crystal; symmetry; case; theory; remark; result
PH3⁺ + Ru + 2e⁻ fragmentation channel of gas-phase Ru(PH3) under electron ionization; -; -; PBE0-D3(BJ)//ωB97X-D3(BJ); "not checked against measurements; a species has a lower, rearranged form; an atom's spin-orbit lowering may be too small"; reaction threshold energy from thermochemistry at 0 K 10.80 eV
gas-phase reaction InI3 → InI2 + I; -; -; ωB97M(2)//PBE0-D3(BJ); not checked against measurements; enthalpy of bond dissociation at 298 K 253.2 kJ/mol
bare (0001) face of ruthenium; -; "(cyclopentadienyl)tris(dimethylamido)hafnium adsorbed on a full inhibitor layer of pivalic acid (bound by tBuCOOH → C5H9O2* + ½ H2; 3.8 per nm²), less one molecule per cell,, 1.57 nm² of surface per supercell"; r2SCAN+rVV10; -; "min. d(H···H) between adsorbate and inhibitor 2.21 Å; z(Hf, precursor) − z(top heavy atom, undisturbed layer) 2.8 Å; total Bader charge of the adsorbed molecule 0.00 e"
a-In-Zn-O (cation ratio In:Zn = 1:1); -; "Zn atom (neighbours O at 1.93, 1.95 and 2.06 Å; H at 1.71 Å; nearest metal Zn at 2.82 Å; 1.71 Å from the defect) at an O vacancy holding two H (charge +1; as two H on metals; the missing O was bonded to 2 In and 1 Zn; nearest metals Zn at 1.8 Å, In at 2.1 Å, In at 2.2 Å, In at 3.2 Å and In at 3.4 Å)"; r²SCAN; "a learned potential made the glass; the structure isn't a minimum in HSE06; the isotropic part lacks core polarization; this form is never the stable one in HSE06"; "⁶⁷Zn Fermi contact coupling constant -2.2 MHz; ⁶⁷Zn hyperfine tensor eigenvalue closest to zero -5.9 MHz; ⁶⁷Zn hyperfine tensor eigenvalue of second-largest magnitude 13.8 MHz; ⁶⁷Zn hyperfine principal value (largest in magnitude) -14.7 MHz"
polar orthorhombic (Pca21) ZrO2 with Sn on 6.25% of the cation sites; -; stress-free, one quasi-random Zr30Sn2O64 cell, lowest unconstrained path found for polarization reversal in 32 formula units; r2SCAN+rVV10; the saddle is unconfirmed; "V_TS per cation 34.07 Å^3; calculated band-gap energy (at the transition state) 4.49 eV"
Ti2AlN (titanium aluminum nitride); P63/mmc, #194; substitutional Si impurity at the N site; RPBE on r2SCAN geometries; not checked against measurements; E_sol(Si) vs. bulk Si and N2 4.99 eV
(2×1)-reconstructed Si(100) carrying one F on every dimer atom; -; etch step (*Si)2(*SiF)Si• + ClF3(g) → (*Si)2(*SiF)SiF + ClF2(g) (the dangling bond taking F from ClF3), periodic surface cell, 1.18 nm² in area; rev-vdW-DF2//r2SCAN+rVV10; "not checked against measurements; its electronic state is in doubt; other bonds change too"; energy of the adsorbed products relative to the separated reactants, before desorption -5.43 eV
w-Al0.67Sc0.33N(0001) capacitor (Ta(110) electrodes, shorted, V = 0); -; 8 cation planes thick, ordered alloy with zigzag chains of the rarer cation, bcc Ta strained to fit the film, single domain; r2SCAN+rVV10; "this method missed its lab check; the electrode is strained by up to 5.2%; an interface reacted; includes any change in the interface's bonding"; "change in electron barrier height on polarisation reversal (pointing away from the electrode minus towards it) -0.11 eV; switching-induced shift of the electron injection barrier, extrapolated to a thick film (P away from minus toward the electrode) -0.11 eV; effective charge-screening length l_eff -0.004 Å"
isolated neutral Ga–Re diatomic system; -; head-on approach along the lowest potential curve found, at the stated c.m. energy; scalar-relativistic r2SCAN; "not checked against measurements; lacks spin-orbit coupling, which matters here"; "classical turning point at 1 eV 1.877 Å; classical turning point at 3 eV 1.782 Å; classical turning point at 10 eV 1.604 Å; classical turning point at 30 eV 1.387 Å; classical turning point at 100 eV 1.117 Å"
Mo(OH)Cl3* dissociation to MoOCl3* + H* at the (110) surface of molybdenum; -; -; non-spin-polarized r2SCAN+rVV10//rev-vdW-DF2; "the same calculation in rev-vdW-DF2 missed its lab check; these minima needn't be the lowest"; "E_TS − E_min, with min the local minimum just before the transition state 0.345 eV; reverse E_a from the product-side minimum next to the TS 1.822 eV"
Cl⁻ production by DEA to gas-phase SnCl3(OH) with SnCl2(OH) as the neutral fragment; -; -; PBE0-D3(BJ)//ωB97X-D3(BJ); not checked against measurements; reaction threshold energy from thermochemistry at 0 K 0.01 eV
YIrSi3 (yttrium iridium silicide); I4mm, #107; after r2SCAN structural relaxation; PBEsol + Boltzmann transport with a constant mean free path; the same calculation in r2SCAN missed its lab check; "ordinary low-field Hall coefficient R_H for B ∥ a at 295 K (negative for electrons) -0.120 ×10⁻¹⁰ m³/C; ordinary Hall resistivity per unit field ρ_H/B at 295 K for weak B along c (negative for electron-like conduction) 2.68 ×10⁻¹⁰ m³/C; orientation-averaged normal Hall coefficient at 295 K (low field, negative for n-type conduction) 0.812 ×10⁻¹⁰ m³/C"
bare C54-TiSi2(001) versus amorphous HfO2 with 6.7 OH per nm²; -; "initial uptake of tetrakis(dimethylamido)hafnium after the inhibitor acetylacetone (enol) (100 Pa; a full layer wherever it stays), precursor at 10 Pa"; transition-state theory on r2SCAN+rVV10 (no better than guessing on published processes); "this method missed its lab check on sticking probabilities; first steps on ideal surfaces, not a film's selectivity; one patch of a glass that a learned potential made; the limits are for a further step that takes 1 s or no time; the slab has a lower form; this approach missed its lab check on selectivity; uptake on HfO2 may be too low"; "lower limit of log10 of the uptake rate on TiSi2(001) over that on HfO2 at 150 °C -11.3; lower limit of log10 of the uptake rate on TiSi2(001) over that on HfO2 at 250 °C -9.2; lower limit of log10 of the uptake rate on TiSi2(001) over that on HfO2 at 350 °C -7.8; upper estimate of the log10 relative uptake rate, TiSi2 (001) versus HfO2, at 150 °C -4.4; upper estimate of the log10 relative uptake rate, TiSi2 (001) versus HfO2, at 250 °C -1.0; upper estimate of the log10 relative uptake rate, TiSi2 (001) versus HfO2, at 350 °C 1.0"
amorphous HfO2 with 6.7 OH/nm²; -; reaction O-H* + Hf(NMe2)4 → O-Hf(NMe2)3* + HNMe2 (first ligand exchange), slab model with a 1.19 nm² lateral cell; HSE06-D3(BJ)//r2SCAN+rVV10; "r2SCAN+rVV10 missed its lab check on barriers; a barrierless path may exist; a lower path may exist; one patch of a glass that a learned potential made"; "activation energy from the adsorbed state 0.39 eV; apparent activation energy (TS relative to the separated reactants) -1.79 eV; reverse barrier height with respect to the products in their adsorbed state 1.37 eV; overall activation energy, largest rise from any state to a later one, with desorption included 0.92 eV"
alpha-quartz SiO2; P3221; interstitial H next to interstitial H, charge -1, spin 1/2, about C2 symmetry, nucleus: O with 2 Si at 1.60 to 1.61 Å, 2.4 Å from the atom with the most spin, mean of 2 alike; HSE06; this charge is never the stable one; "¹⁷O principal hyperfine coupling constant (smallest in magnitude) -9.02 MHz; ¹⁷O A-tensor eigenvalue of intermediate magnitude -9.06 MHz; oxygen-17 hyperfine interaction tensor eigenvalue farthest from zero -13.4 MHz; core contribution to the ¹⁷O Fermi contact term 0.77 MHz"
amorphous Si3N4 with 4.3 NH2 and 4.3 NH per 100 Å² of surface; -; "reaction N-[C3H7Cl2Si]* + Hf(NMe2)4 → N-Hf(NMe2)3* + [C3H7Cl2Si]NMe2 (Hf(NMe2)4 = tetrakis(dimethylamido)hafnium) at a full inhibitor layer of trichloro(propyl)silane (bound by Si(nPr)Cl3 + H* → SiC3H7Cl2* + HCl; 2.6 per nm²), 1.16 nm² periodic slab, gas held at 10 Pa"; transition-state theory on rev-vdW-DF2//r2SCAN+rVV10; "not checked against measurements; from a constrained structure, not a true saddle; its edge-sharing tetrahedra may be unusually reactive; one patch of a glass that a learned potential made; the final products' energy is unknown; the slab has a lower form; with estimated vibrations"; "log10 of the net rate per site in s⁻¹ at 150 °C, ignoring competing reactions -66.6; log10 of the net rate per site in s⁻¹ at 250 °C, ignoring competing reactions -55.1; log10 of the net rate per site in s⁻¹ at 350 °C, ignoring competing reactions -47.3"
anatase (TiO2); -; substitutional Cu impurity at the Ti site, charge 0, spin 3/2, about C2v symmetry, nucleus: O with 1 Cu at 2.02 Å and 2 Ti at 2.10 Å, 2.02 Å from the atom with the most spin; r2SCAN on HSE06 geometries; a lower, rearranged state exists; "¹⁷O NQCC -11.6 MHz; net unpaired spin inside the atomic Voronoi polyhedron 0.951 electrons"
OSG (SiCOH) with two methyl groups per three Si atoms (modeled as Si27C18O45H54); -; one He atom, lowest-energy solute site in one amorphous cell, centred 2.96 Å from the nearest atom of the solute-free host, minimum solute–host separation r(He–O) = 2.98 Å; r2SCAN on r2SCAN+rVV10 geometries; "not checked against measurements; the glass is a bond-switching model"; solution energy E_sol (gas-phase reference, negative = bound) 0.00 eV
isolated neutral Y–Au diatomic system; -; lowest-energy state found, classical scattering from the repulsive branch, as a function of c.m. collision energy; scalar-relativistic ωB97M-V; not checked against measurements; "transport cross section at 100 eV 5.16 Å²; transport cross section at 300 eV 3.39 Å²; transport cross section at 1000 eV 1.98 Å²; transport cross section at 3000 eV 1.09 Å²"
solid Al2(dmae)2(Me)4; -; molecular crystal, space group Pccn, 4 formula units per primitive cell, hypothetical packing copied from the In analogue; r2SCAN-D4//rev-vdW-DF2; "the same calculation in rev-vdW-DF2 missed its lab check on differences between like compounds; melting and decomposition are ignored; this method overstates metal-organics' vapor pressures, on average over tenfold"; "log10 of the 25 °C saturation vapor pressure in Pa -1.4; log10 of the 75 °C saturation vapor pressure in Pa 1.3; log10 of the 125 °C saturation vapor pressure in Pa 3.3; log10 of the 175 °C saturation vapor pressure in Pa 4.8; sublimation temperature T_sub at a vapour pressure of 1 mmHg 367 K"
first intermediate in HF-induced Ge–O bond rupture in water for a GeCl2(OH)–OGeH3 cluster representing GeO2; -; "3 further explicit waters, etchant at 1 mol/L, associative path; at this point: adduct"; ωB97M-V/SMD//B3LYP-D4; -; "Wiberg bond order between the central Ge and the leaving O 0.72; intrinsic atomic orbital (IAO) charge on the Ge center 1.48 e; IAO charge q(O) of the leaving atom -0.89 e; WBI of the newly formed Ge–F bond 0.47"
gas-phase reaction Ga(C5Me5) → Ga + C5Me5; -; -; PBE0-D3(BJ); -; "R(Ga-C_LG) in the reactant, LG = leaving group 2.383 Å; total Wiberg-Mayer bond index to the leaving ligand 1.29; Σq_Bader over the atoms of the leaving ligand, reactant state -0.46 e; electronic bond dissociation energy without fragment relaxation 354 kJ/mol"
amorphous Si36N22C28H54 (SiCN:H, [H] = 39 at.%); -; reaction Si-N + H2S → Si-SH + H-N of one molecule with one Si-N bond, for cleavage of one 1.79 Å bond chosen for its low final-state energy, with attack on Si bound to 4 N and the leaving N bridging 3 Si at 112° and 127° to the cleaved bond; rev-vdW-DF2 on r2SCAN+rVV10 geometries; "not checked against measurements; the glass is a bond-switching model"; energy of the pre-reaction complex relative to the gas-phase molecule and the bare glass -0.39 eV
gaseous Ti(OMe)4(OH2); -; name: aquatetramethoxotitanium; r2SCAN-D4//ωB97X-D3(BJ); not checked against measurements; "vertical ionisation energy (VIE) 8.60 eV; adiabatic ionisation potential (AIP) 8.11 eV; adiabatic EA with the anion optimized to a complex of weakly interacting fragments 0.22 eV; anion VDE (anion is a weakly bound complex of fragments) 1.13 eV"
bare amorphous InGaZnO4; -; intact adsorbed Si2Cl6, coverage 0.86 per nm²; r2SCAN on r2SCAN+rVV10 geometries; "one small patch, and a learned potential made the glass; at best metastable, as a reacted form is lower"; vacuum-level shift upon adsorption (vs. the adsorbate-free surface) 0.09 eV
intermetallic Pt2Al; Pnma, #62; relaxed using the r2SCAN functional, b the shortest axis and c the longest; r²SCAN; -; G/A (ballistic) across (111) 0.474 ×10¹⁵ S/m²
the aqueous reaction H3PO4 + Si(OH)3(OSiF(OSi(OH)3)2) → SiF(OSi(OH)3)2(OP(O)(OH)2) + Si(OH)4; -; undissociated molecules at 1 mol/L in pure water, no explicit solvent; ωB97M-V/SMD//B3LYP-D4; checked against only a few measurements; "Gibbs free energy of reaction at 25 °C 3.3 kJ/mol; electronic energy change of the reaction 8.2 kJ/mol"
GaN(0001), with three Cl for every four top Ga atoms; -; etch step *GaCl + *N + HF(g) + H2O(g) → *GaCl-F + *N-H + H2O(g) (HF splitting its H-F bond over GaCl and N, with H2O as the proton's relay), 1.05 nm² cell, N site starting with 1.93, 1.94, 1.95 and 1.98 Å bonds to Ga; rev-vdW-DF2//r2SCAN+rVV10; "not checked against measurements; other bonds change too; the polar slab has an unscreened field"; co-adsorption energy of both molecules before reaction (negative if bound) -0.97 eV
Cl at the Rh(111)/TiN(111) coincidence interface with N-terminated TiN; -; substitutional at the Rh site under greatest compression, 1.00 nm² per solute, 16:13 supercell matching, rotation 13.9°, in-plane strain in TiN of -0.4% and -0.4%; r²SCAN; "not checked against measurements; an idealized interface, with no sites tried inside the TiN"; ΔE_seg (bulk Rh substitutional reference, negative = exothermic segregation) -1.27 eV
bare monoclinic ZrO2(-111); -; "C atom (in C4F4; bonded to 2 C and F) of reacted hexafluorobutadiene (split into C4F4 (on O and Zr) and 2 × F (on Zr)), coverage 0.75 per nm²"; PBEsol ΔSCF on r2SCAN+rVV10 geometries; "its lab check passed, but had no case like this; other products may be lower"; C 1s binding energy (referenced to the vacuum level of the adsorbate-free surface, calibrated to one measured line) 292.38 eV
gaseous ZnS⁺; -; doublet, cation of: zinc monosulfide; ωB97X-D3(BJ); -; internuclear separation R(Zn–S) 2.142 Å
cubic diamond (C); -; H–Al complex (H_i–Al_C), charge 0, atom: C with 3 C at 1.49 to 1.52 Å and 1 Al at 1.72 Å, 1.7 Å from the defect; HSE06 ΔSCF on r2SCAN geometries; such values missed their lab check; change in carbon 1s binding energy from its perfect-crystal value -2.08 eV